| formula | symmetry | theory | vacuum work function [eV] |
|---|---|---|---|
| (10-12) trigonal MnCo3Ge2 surface | P-3m1, No. 164 | r2SCAN meta-GGA | 4.64 |
| (001) orthorhombic MnRh5Zn6 surface | Immm, No. 71 | r2SCAN meta-GGA | 4.76 |